{"compound": "Lu₃YO₆", "space_group": "R3", "system": "temperature: 300", "method": "hybrid DFT (HSE06)", "c-axis lattice thermal conductivity at 300 K from the Boltzmann transport equation with HSE06 [W m-1 K-1]": 10.58}
{"compound": "Ti2CBr2", "space_group": "P-3m1", "system": "spin-orbit: if heavy", "method": "DFT (r2SCAN)", "r2SCAN square-wire resistivity ρ (w = 8 nm, T = 300 K, any SOC correction included) [uOhm cm]": 43.4}
{"compound": "CuMgVO₄(OH)", "space_group": "P2₁2₁2₁", "system": "temperature: 300", "method": "DFT (r2SCAN)", "Γ_4ph/Γ_total of heat-carrying phonons at 300 K (r2SCAN, BTE) [%]": 7.7, "phonon MFP at 50% of cumulative κL at 300 K from the Boltzmann transport equation with r2SCAN [nm]": 27.8}
{"compound": "Ta6W", "space_group": "Cmmm", "method": "DFT (r2SCAN)", "cell volume per atom [Å^3/atom]": 18.3}